DFT results

Calculations on an O atom (bonded to 1 In and 2 Ga; 2.98 Å from the defect) at interstitial H (charge -1; as a hydroxyl; nearest metals Ga at 2.2 Å, Ga at 2.3 Å, In at 2.7 Å, Ga at 3.3 Å and Ga at 3.6 Å) in amorphous oxide of In and Ga in the atomic ratio 1:5 with LAK on r²SCAN geometries (remark: such values missed their lab check; a learned potential made the glass; the structure isn't a minimum in HSE06; it may ionize in a larger cell; metals trap two of the electrons, and in HSE06 such forms are almost never as stable as charge +1) yield a quadrupole coupling C_Q of ¹⁷O of 4.77 MHz.
Calculations on an O atom (bonded to 3 In and 1 Zn; 2.84 Å from the defect) at an O vacancy (charge 0; the missing O was bonded to 2 In and 2 Zn; nearest metals Zn at 1.6 Å, Zn at 1.8 Å, In at 1.8 Å, In at 2.5 Å and Zn at 3.7 Å) in amorphous In-Ga-Zn oxide (In:Ga:Zn = 3:1:1) with DFT (r2SCAN) (remark: such values missed their lab check; a learned potential made the glass) yield a quadrupole coupling C_Q of ¹⁷O of 2.79 MHz and a field-gradient asymmetry η of 0.17.
With DFT (r2SCAN), we obtain for an O atom (bonded to 3 Ga; 2.91 Å from the defect) at an O vacancy (charge 0; the missing O was bonded to 3 Ga; nearest metals Ga at 1.6 Å, Ga at 1.7 Å, Ga at 1.8 Å, Ga at 3.2 Å and Ga at 3.4 Å) in amorphous Ga2O3 (remark: such values missed their lab check; a learned potential made the glass) a quadrupole coupling C_Q of ¹⁷O of 5.64 MHz and a field-gradient asymmetry η of 0.41.
Calculations on an O atom (bonded to 2 In and 3 Zn at 1.99 to 2.34 Å) in amorphous oxide of In and Zn in the atomic ratio 1:5 (defect-free, quenched sample 5) with DFT (r2SCAN) (remark: such values missed their lab check; a learned potential made the glass; the sign means little, as η is near 1) yield a quadrupole coupling C_Q of ¹⁷O of 1.08 MHz and a field-gradient asymmetry η of 0.98.